{"formula": "gaseous CoCp(NH3)", "case": "name: ammine(cyclopentadienyl)cobalt", "xc": "ωB97M-V//ωB97X-D3(BJ)", "cation energy change on optimisation from the neutral molecule's geometry [eV]": -0.02}
{"formula": "gaseous YCl2(OMe)", "case": "name: dichloro(methoxo)yttrium", "xc": "ωB97M-V//ωB97X-D3(BJ)", "cation energy change on optimisation from the neutral molecule's geometry [eV]": -0.73, "energy change of the anion on relaxation from the neutral geometry [eV]": -0.14}
{"formula": "gaseous TaI4", "case": "name: tantalum tetraiodide", "xc": "ωB97M-V//ωB97X-D3(BJ)", "cation energy change on optimisation from the neutral molecule's geometry [eV]": -0.08, "energy change of the anion on relaxation from the neutral geometry [eV]": -0.31}
{"formula": "gaseous Ru(EtCp)Et", "case": "name: ethyl(ethylcyclopentadienyl)ruthenium", "xc": "ωB97M-V//ωB97X-D3(BJ)", "cation energy change on optimisation from the neutral molecule's geometry [eV]": -0.37, "energy change of the anion on relaxation from the neutral geometry [eV]": -0.24}
{"formula": "gaseous TeH(OSiMe3)", "case": "name: hydrido(trimethylsiloxo)tellurium", "xc": "ωB97M-V//ωB97X-D3(BJ)", "cation energy change on optimisation from the neutral molecule's geometry [eV]": -0.37}
{"formula": "gaseous VH2", "case": "name: vanadium dihydride", "xc": "ωB97M-V//ωB97X-D3(BJ)", "remark": "spin-contaminated", "energy change on relaxation and rearrangement of the cation after vertical ionization [eV]": -1.61}
{"formula": "gaseous Mn2(CO)10", "case": "name: dimanganese decacarbonyl", "xc": "ωB97M-V//ωB97X-D3(BJ)", "energy change on relaxation and rearrangement of the cation after vertical ionization [eV]": -0.41, "energy change of the anion on relaxation from the neutral geometry [eV]": -0.83}
{"formula": "gaseous Sb(vinyl)Cl2", "case": "name: dichloro(vinyl)antimony", "xc": "ωB97M-V//ωB97X-D3(BJ)", "cation energy change on optimisation from the neutral molecule's geometry [eV]": -0.44, "energy change of the anion on relaxation from the neutral geometry [eV]": -1.60}
{"formula": "gaseous AlMe(acac)", "case": "name: (acetylacetonato)(methyl)aluminium", "xc": "ωB97M-V//ωB97X-D3(BJ)", "cation energy change on optimisation from the neutral molecule's geometry [eV]": -1.22}
{"formula": "gaseous RuH(CO)", "case": "name: carbonylhydridoruthenium", "xc": "ωB97M-V//ωB97X-D3(BJ)", "cation energy change on optimisation from the neutral molecule's geometry [eV]": -0.21}
{"formula": "gaseous GaHF", "case": "name: fluorohydridogallium", "xc": "ωB97M-V//ωB97X-D3(BJ)", "cation energy change on optimisation from the neutral molecule's geometry [eV]": -1.18, "energy change of the anion on relaxation from the neutral geometry [eV]": -0.36}
{"formula": "gaseous In(CF3)3", "case": "name: tris(trifluoromethyl)indium", "xc": "ωB97M-V//ωB97X-D3(BJ)", "cation energy change on optimisation from the neutral molecule's geometry [eV]": -1.46, "energy change of the anion on relaxation from the neutral geometry [eV]": -1.01}
{"formula": "gaseous Ir(NMe2)2", "case": "name: bis(dimethylamido)iridium", "xc": "ωB97M-V//ωB97X-D3(BJ)", "remark": "a ground state's spin is unsure; spin-contaminated", "cation energy change on optimisation from the neutral molecule's geometry [eV]": -0.37}
{"formula": "gaseous HfCp(NH2)", "case": "name: amido(cyclopentadienyl)hafnium", "xc": "ωB97M-V//ωB97X-D3(BJ)", "remark": "spin-contaminated", "cation energy change on optimisation from the neutral molecule's geometry [eV]": -0.28, "energy change of the anion on relaxation from the neutral geometry [eV]": -0.02}
{"formula": "gaseous GeHBr3", "case": "name: tribromogermane", "xc": "ωB97M-V//ωB97X-D3(BJ)", "cation energy change on optimisation from the neutral molecule's geometry [eV]": -0.66, "energy change of the anion on relaxation from the neutral geometry [eV]": -1.22}
{"formula": "gaseous ZnEt(OtBu)", "case": "name: (tert-butoxo)(ethyl)zinc", "xc": "ωB97M-V//ωB97X-D3(BJ)", "cation energy change on optimisation from the neutral molecule's geometry [eV]": -0.38}
{"formula": "gaseous FeOCl2", "case": "name: dichlorooxoiron", "xc": "ωB97M-V//ωB97X-D3(BJ)", "remark": "spin-contaminated", "energy change on relaxation and rearrangement of the cation after vertical ionization [eV]": -1.06}
{"formula": "gaseous PCl2", "case": "name: phosphorus dichloride", "xc": "ωB97M-V//ωB97X-D3(BJ)", "cation energy change on optimisation from the neutral molecule's geometry [eV]": -0.19, "energy change of the anion on relaxation from the neutral geometry [eV]": -0.24}
{"formula": "gaseous Sb(SiMe3)", "case": "name: (trimethylsilyl)antimony", "xc": "ωB97M-V//ωB97X-D3(BJ)", "energy change on relaxation and rearrangement of the cation after vertical ionization [eV]": -0.44, "energy change of the anion on relaxation from the neutral geometry [eV]": -0.11}
{"formula": "gaseous B(SiMe3)Cl2", "case": "name: dichloro(trimethylsilyl)borane", "xc": "ωB97M-V//ωB97X-D3(BJ)", "cation energy change on optimisation from the neutral molecule's geometry [eV]": -0.86, "energy change of the anion on relaxation from the neutral geometry [eV]": -0.36}
{"formula": "gaseous Ga(allyl)Me", "case": "name: (allyl)(methyl)gallium", "xc": "ωB97M-V//ωB97X-D3(BJ)", "cation energy change on optimisation from the neutral molecule's geometry [eV]": -1.03, "energy change of the anion on relaxation from the neutral geometry [eV]": -0.40}
{"formula": "gaseous InMe3(NHMe2)", "case": "name: (dimethylamine)trimethylindium", "xc": "ωB97M-V//ωB97X-D3(BJ)", "cation energy change on optimisation from the neutral molecule's geometry [eV]": -1.05}
{"formula": "gaseous GeOI2", "case": "name: diiodooxogermanium", "xc": "ωB97M-V//ωB97X-D3(BJ)", "cation energy change on optimisation from the neutral molecule's geometry [eV]": -0.42, "energy change of the anion on relaxation from the neutral geometry [eV]": -1.20}
{"formula": "gaseous IrBr", "case": "name: iridium monobromide", "xc": "ωB97M-V//ωB97X-D3(BJ)", "cation energy change on optimisation from the neutral molecule's geometry [eV]": -0.14}